{"formula": "triclinic NaLi₃B₄O₈", "sg": "P1", "xc": "SevenNet-l3i5 (machine-learned potential)", "remark": "doubtful: the cell and its end members may not have kept one structure", "formation energy referenced to the P21/c phases of LiBO₂ and NaBO₂ [meV atom⁻¹]": 14.36}